First-principles data

According to r²SCAN, the cesium telluride Cs₂Te₃ (Cmc2₁) has an electronic permittivity of 7.49.
According to r²SCAN, La₂O₂(SO₄) (C2/c) has an electronic permittivity of 3.59.
According to r²SCAN, the lutetium telluride Lu₂Te₃ (Fddd) has an electronic permittivity of 8.59.
At the r²SCAN level, the sodium thorium titanium oxide Na₂ThTi₃O₉ (Pnma) shows an electronic permittivity of 5.50, a lowest optical vibration of 56 cm⁻¹, a highest vibration at Γ, with the longitudinal shift of 897 cm⁻¹, a largest principal refractive index of 2.37 and a largest principal Born charge of Ti of 7.70 e.
At the r²SCAN level, Cs₂TeS₂ (Cmc2₁) shows an electronic permittivity of 4.72.
According to r²SCAN, the thorium platinum germanide ThPtGe (F-43m) has an electronic permittivity of 24.45, a lowest optical vibration at Γ of 104 cm⁻¹ and a top vibration frequency of 155 cm⁻¹.
According to r²SCAN, NaTe₂O₆ (P1) has an electronic permittivity of 3.52, a lowest optical vibration of 49 cm⁻¹, a highest vibration at Γ, with the longitudinal shift of 778 cm⁻¹ and a frequency of Na in step with its own copies of 165 cm⁻¹.
According to r²SCAN, Ruddlesden–Popper Ba₃Zr₂O₇ has an electronic permittivity of 4.27, a lowest optical vibration at Γ of 67 cm⁻¹, a highest vibration at Γ, with the longitudinal shift of 678 cm⁻¹, a lowest polar vibration of 106 cm⁻¹ and a static birefringence of 1.80.